DFT results

Within transition-state theory on RPBE with r²SCAN+rVV10's prefactor, a single V adatom on the Cu(111) surface (remark: the same calculation in r2SCAN+rVV10 missed its lab check on barriers; only a scale, as the barrier is under 3 kT) is found to have a rate per path of hopping in the easiest direction (25 °C) of 6.5e+11 s⁻¹, a rate per path of hopping in the easiest direction (100 °C) of 8e+11 s⁻¹, a rate per path of hopping in the easiest direction (250 °C) of 1e+12 s⁻¹ and a rate per path of hopping in the easiest direction (400 °C) of 1.1e+12 s⁻¹.